DFT results

F6 Hg1 Ir1 Rb1 [P312]; DFT-r2SCAN; EFG V_zz (Hg) 18.6 ×10²¹ V/m²; quadrupole asymmetry parameter for mercury 0.00
Ir2 Mg1 Sc2 [Immm]; DFT-r2SCAN; EFG V_zz (Ir) -36.1 ×10²¹ V/m²; quadrupole asymmetry parameter for iridium 0.41; Ir quadrupolar coupling constant C_Q (absolute value) 713 MHz; highest Ir NQR frequency 366 MHz
Ir3 Rh3 Zr2 [Pmmm]; DFT-r2SCAN; EFG V_zz (Zr) 1.28 ×10²¹ V/m²
Ag2 Au1 Zn1 [I4/mmm]; DFT-r2SCAN; EFG V_zz (Au) 1.71 ×10²¹ V/m²; quadrupole asymmetry parameter for gold 0.00; Au quadrupolar coupling constant C_Q (absolute value) 22.6 MHz; highest Au NQR frequency 11.3 MHz
Zr4AuC3 [P63/mmc]; DFT-r2SCAN; EFG V_zz (Au) -20.3 ×10²¹ V/m²; quadrupole asymmetry parameter for gold 0.00; Au quadrupolar coupling constant C_Q (absolute value) 269 MHz; highest Au NQR frequency 134 MHz
Ag1 Au1 Zn2 [Cm]; DFT-r2SCAN; EFG V_zz (Au) -5.85 ×10²¹ V/m²; quadrupole asymmetry parameter for gold 0.02; Au quadrupolar coupling constant C_Q (absolute value) 77.4 MHz; highest Au NQR frequency 38.7 MHz
Au3 Ge4 Ir1 Sr2 [P-4m2]; DFT-r2SCAN; EFG V_zz (Ir) -3.98 ×10²¹ V/m²; quadrupole asymmetry parameter for iridium 0.00
Au1 Ta1 Zr2 [Pmmm]; DFT-r2SCAN; EFG V_zz (Au) -23.4 ×10²¹ V/m²; quadrupole asymmetry parameter for gold 0.54; Au quadrupolar coupling constant C_Q (absolute value) 309 MHz; highest Au NQR frequency 162 MHz